Q: What does PBEsol give for rubidium calcium tin selenide (Rb2CaSn2Se4) in C2/m, No. 12 (remark: doubtful)?
A: The hole mass (harmonic mean over directions) is 0.515 m_e.

Task: estimate the PBEsol result for BaAl2S2Se2 in Cccm, No. 66.
Answer: hole mass (harmonic mean over directions) 0.681 m_e, shear modulus (Hill average) 19.16 GPa, Young's modulus (Hill average) 48.36 GPa, Poisson's ratio (Hill average) 0.262, longitudinal speed of sound in a polycrystal 4.019 km/s and transverse speed of sound in a polycrystal 2.281 km/s